r2SCAN run on YAl2CmO6 in Imm2, orthorhombic finished: nearest neighbours (Al–O) = 1.89 Å, nearest neighbours (Y–O) = 2.26 Å, nearest neighbours (Cm–O) = 2.31 Å
r²SCAN+rVV10 run on AgMnP2Se6 in C2, monoclinic finished: nearest neighbours (P–Se) = 2.19 Å, nearest neighbours (Mn–Se) = 2.62 Å, nearest neighbours (Ag–Se) = 2.83 Å
r2SCAN run on intermetallic TaV5W6 in Immm, orthorhombic finished: nearest neighbours (V–W) = 2.62 Å, nearest neighbours (Ta–W) = 2.71 Å
r2SCAN run on Ba2PaVO6 in Fm-3m finished: nearest neighbours (V–O) = 2.03 Å, nearest neighbours (Pa–O) = 2.17 Å, nearest neighbours (Ba–O) = 2.97 Å